| Formula | System | Theory | Remark | Stable charge across the gap of bixbyite In2O3 [e] |
|---|---|---|---|---|
| near-interface Sn_In after H addition in a stack of amorphous Al2O3 on (001)-oriented bixbyite In2O3 | 0.9 Å deep in bixbyite-phase In2O3, relative to interface 1 | HISS | one site in one model; shallow levels aren't counted | 2 |